Cu2NiFeO4 [P2/m] / r²SCAN / formation energy from the elements -1.1 eV atom⁻¹